{"compound": "4H-CSi", "system": "Ta interstitial defect (Ta_i), net spin moment: 1 μB for charge 0, 0 μB for charge -1", "method": "HSE06", "(0/1-) CTL above the VBM [eV]": 2.75, "(0/1-) CTL below the CBM [eV]": 0.39}